Calculated properties

## amorphous Si3N4 with 4.3 NH2 and 4.3 NH per nm², methylsilane adsorbed, 1.16 nm² cell
rev-vdW-DF2//r2SCAN+rVV10 results
remark: not checked against measurements; one patch of a glass that a learned potential made; the slab has a lower form
non-dissociative adsorption energy (negative if bound): -0.36 eV

## a-SiO2 (4.1 OH/nm²), tricarbonyl(trimethylenemethane)ruthenium adsorbed on a full inhibitor layer of butyltrihydroxysilane (bound by Si(nBu)(OH)3 + H* → SiC4H11O2* + H2O; 2.8 per nm²), less one molecule per cell,, 1.45 nm² cell
optB88-vdW//r2SCAN+rVV10 results
remark: not checked against measurements; one patch of a glass that a learned potential made; the slab has a lower form
non-dissociative adsorption energy (negative if bound): -0.91 eV